First-principles data

compound; symmetry; system; functional; remark; base-10 logarithm of the number of vacancies per host atom needed to bind half of the boron atoms at 100 °C; base-10 logarithm of the number of vacancies per host atom needed to bind half of the boron atoms at 400 °C; base-10 logarithm of the number of vacancies per host atom needed to bind half of the boron atoms at 800 °C
hexagonal Ti2AlC; P6_3/mmc; bound B–vacancy pair, with the vacancy on the Al site,; PBEsol on rescaled r2SCAN geometries; not checked against measurements; -13.8; -8.3; -5.8